r²SCAN+rVV10 predicts that KInGe4Se6S4 [C2221, No. 20] has a magnetization M of 0.00 Bohr magnetons per atom.

r²SCAN+rVV10 predicts that monoclinic Y2O3 has a magnetization M of 0.00 Bohr magnetons per atom.

DFT-r2SCAN predicts that Be4TeO7 [P63mc] has a magnetization M of 0.00 Bohr magnetons per atom.

DFT-r2SCAN predicts that TiBeC [P63/mmc, No. 194] has a magnetization M of 0.00 Bohr magnetons per atom.

DFT-r2SCAN gives V2O5 [P-3m1, No. 164] a magnetization M of 0.00 Bohr magnetons per atom.

DFT-r2SCAN predicts that Ba2BiO4 [I4/mmm] has a magnetization M of 0.00 Bohr magnetons per atom.

DFT-HSE06 predicts that IrF3 [Pm-3m, No. 221] has a magnetization M of 0.00 Bohr magnetons per atom.

r²SCAN+rVV10 gives Hf4ZnPb2 [Cmmm, No. 65] a magnetization M of 0.00 Bohr magnetons per atom.

DFT-r2SCAN predicts that NaPO3 [P-1] has a magnetization M of 0.00 Bohr magnetons per atom.

DFT-r2SCAN predicts that CaLaBiHfO6 [R3] has a magnetization M of 0.00 Bohr magnetons per atom.

DFT-r2SCAN predicts that ZrCo2GaAl4 [I4/mmm, No. 139] (remark: the magnetic order is undecided) has a magnetization M of 0.06 Bohr magnetons per atom.

DFT-r2SCAN gives Ac2C3 [I-43d, No. 220] a magnetization M of 0.00 Bohr magnetons per atom.

DFT-r2SCAN gives RbBaCaH3S [P4/nmm, No. 129] a magnetization M of 0.00 Bohr magnetons per atom.

DFT-HSE06 gives Li2Ag4Be3Ge3S12 [Pc] a magnetization M of 0.00 Bohr magnetons per atom.

DFT-r2SCAN gives CsRb3Lu4Hf4O16 [C2/m, No. 12] a magnetization M of 0.00 Bohr magnetons per atom.

DFT-r2SCAN predicts that Hf9C4N6 [P-1, No. 2] has a magnetization M of 0.00 Bohr magnetons per atom.

DFT-PBEsol gives CsY30N30 [Fmmm, No. 69] a magnetization M of 0.00 Bohr magnetons per atom.

r²SCAN+rVV10 gives MgAl2SnN4 [Pc, No. 7] a magnetization M of 0.00 Bohr magnetons per atom.

r²SCAN+rVV10 predicts that Ag3AlSb2S6 [R-3, No. 148] has a magnetization M of 0.00 Bohr magnetons per atom.

r²SCAN+rVV10 gives YICl2 [Cmcm] a magnetization M of 0.00 Bohr magnetons per atom.

HSEsol gives Mg12Cd5InSe6S12 [Cm, No. 8] a magnetization M of 0.00 Bohr magnetons per atom.

DFT-r2SCAN predicts that Ta2WSn [P4/nmm] has a magnetization M of 0.00 Bohr magnetons per atom.

r²SCAN+rVV10 predicts that SrPd [Fm-3m, No. 225] has a magnetization M of 0.00 Bohr magnetons per atom.

DFT-r2SCAN predicts that Rb3Ta2As4O12I [R-3, No. 148] has a magnetization M of 0.00 Bohr magnetons per atom.